When orthorhombic Mn2FePt4Ni4 [Immm] is calculated with SevenNet-0 (machine-learned potential) (remark: doubtful: it relaxed to a cell whose proportions differ from the given one's by over 8%), the volume is 13.3 Å³/atom.